formula & symmetry & theory & ΔHf [eV/atom] \\
\hline
FeGa2Al6 & I4/mmm, no. 139 & r2SCAN & 0.01 \\
Ti3NbC & C2/m, no. 12 & r2SCAN & -0.35 \\
Ba3Sr4O7 & Immm, no. 71 & r2SCAN & -2.85 \\
Hf5ZrN4 & C2/m, no. 12 & r2SCAN & -1.53 \\